Calculated properties

Mo(110)-mediated conversion of the BOC(CH3)(CHC(CH3)(O)) adsorbate to acetylacetonate and B adspecies, acac: acetylacetonate by harmonic transition-state theory on rev-vdW-DF2 (remark: this method missed its lab check on barriers) -> log10 of the forward rate constant in s⁻¹ (200 °C) 1.7, log10 of the forward rate constant in s⁻¹ (300 °C) 3.5, log10 of the forward rate constant in s⁻¹ (400 °C) 4.8, log10 of the backward rate constant in s⁻¹ (300 °C, per site at unit coverages) 1.8
reaction HCOOH* → HCO* + OH* on Ru(0001) precovered with 1.3 (EtCp) per nm², simulation cell of 1.59 nm² in the surface plane by harmonic transition-state theory on optB88-vdW//rev-vdW-DF2 (remark: the same calculation in rev-vdW-DF2 missed its lab check on clean surfaces' barriers) -> log10 of the forward rate constant in s⁻¹ (200 °C) 10.4, log10 of the forward rate constant in s⁻¹ (300 °C) 10.7, log10 of the forward rate constant in s⁻¹ (400 °C) 10.9